Calculated properties

With ωB97M-V//PBE0-D3(BJ), we obtain for the gas-phase reaction Si(OtBu)4 + H2O → Si(OH)(OtBu)3 + tBuOH (remark: not checked against measurements) a 298 K reaction enthalpy of 11.8 kJ/mol, a G(products) − G(reactants) at 298 K and 1 bar of -5 kJ/mol, a G(products) − G(reactants) at 500 K and 1 bar of -18 kJ/mol and a G(products) − G(reactants) at 700 K and 1 bar of -32 kJ/mol.
Calculations on interstitial H near the interfaces of the HfO₂/SiO₂ stack on Si(110) (1.7 Å into the amorphous SiO2 from interface 4, the lower (110) face of Si against SiO2, bonded to 1 O at charge +1, bonded to 2 Hf at charge -1) with HSE06 (remark: one site in one model; shallow levels aren't counted; its depth differs with its charge) yield an equilibrium charge state at E_F = E_VBM of Si of 1 e and a stable charge state with the Fermi level at the conduction band minimum of Si of -1 e.
With ωB97X-D3(BJ), we obtain for gaseous SbHBr2 (name: dibromohydridoantimony) a R_Sb–H of 1.704 Å, a distance between the central Sb atom and a coordinating Br atom of 2.479 Å, a θ_Br-Sb-Br of 99 deg and an angle subtended at Sb by Br and H of 93 deg.
Calculations on gaseous WOCl with ωB97M-V//PBE0-D3(BJ) yield a spin multiplicity of the ground state of 4.
With HSE06 ΔSCF on r2SCAN+rVV10 geometries, we obtain for a surface Al atom (bonded to 2 F and 2 O, and to O of the adsorbate; 1.2 Å below the adsorbate-free surface's top heavy atom) beside adsorbed atomic O on amorphous Al₂O₃ surface at a coverage of 7.2 F atoms per nm² (surface coverage 0.90 nm⁻²) (remark: its lab check passed, but had no case like this; one small patch, and a learned potential made the glass; the surface is metastable, as it has a lower form; its calibration, in a metal, may not carry over; a bond of the surface opens) an Al 2p3/2 binding energy (referenced to the vacuum level of the adsorbate-free surface, calibrated to one measured line) of 80.58 eV.
With B2GP-PLYP-D3(BJ)//ωB97X-D3(BJ), we obtain for e + AlH₂(NH₂) → NH₂ + AlH₂+ + 2e (dissociative ionization, gas phase) (remark: not checked against measurements) a thermochemical reaction threshold ΔE(0 K) of 11.69 eV.
With PBEsol on HSE06 geometries, we obtain for a Gaᵢ center in cubic GaP (charge 0, spin 1/2, about Cs symmetry, nucleus: Ga with 3 P at 2.30 to 2.43 Å and 1 Ga at 2.67 Å, part of the defect and with the most spin) (remark: this charge is never the stable one; the state is in doubt; the isotropic part lacks core polarization) a ⁶⁹Ga isotropic hyperfine coupling of 1400 MHz and a ⁶⁹Ga anisotropic hyperfine parameter b (A∥ = a + 2b) of 64.8 MHz.
Calculations on an O atom (bonded to 1 Ga and 2 Zn; 3.35 Å from the defect) at an O vacancy holding one H (charge +1; as H on metal; the missing O was bonded to 1 In and 3 Zn; nearest metals Zn at 1.7 Å, Zn at 1.9 Å, In at 2.2 Å, Zn at 2.5 Å and Ga at 3.6 Å) in amorphous indium gallium zinc oxide with an atomic ratio of In:Ga:Zn = 1:1:4 with LAK on r2SCAN geometries (remark: such values missed their lab check; a learned potential made the glass) yield an oxygen-17 quadrupolar coupling C_Q of 4.43 MHz.